Hg1 La1 Rb1 Te3 (Cmcm, #63)
functional: HSE06
computed minimum direct band gap: 1.75 eV
computed band-gap energy (incl. SOC): 1.51 eV
computed minimum direct band gap with spin-orbit coupling: 1.51 eV

I2 Se2 Ti1 (P-1, #2)
functional: r²SCAN+rVV10
computed minimum direct band gap: 0.83 eV
computed band-gap energy (incl. SOC): 0.72 eV

Li1 Pb1 S3 Y1 (C2/m, #12)
functional: HSE06
computed minimum direct band gap: 2.53 eV
computed band-gap energy (incl. SOC): 2.11 eV
computed minimum direct band gap with spin-orbit coupling: 2.25 eV

Al2 As3 Ga1 (Cc, #9)
functional: HSE06
computed minimum direct band gap: 2.35 eV
computed band-gap energy (incl. SOC): 1.98 eV